{"compound": "HfS2 (P-3m1) with V on 2.08% of the Hf sites (3.1×10²⁰ cm⁻³)", "system": "bulk layered crystal, periodic array of neutral dopants, at the undoped r2SCAN+rVV10 lattice, no spin-orbit coupling", "method": "LAK on r²SCAN+rVV10 geometries", "remark": "not checked against measurements", "computed mean energy of the minority-spin V d level in the gap (above the valence band edge) [eV]": 1.40, "computed bottom of the minority-spin V d level in the gap (above the valence band edge) [eV]": 1.35, "computed top of the minority-spin V d level in the gap (above the valence band edge) [eV]": 1.44, "filling of the minority-spin V d level in the gap [%]": 0.0, "share on V of the minority-spin V d level in the gap [%]": 77}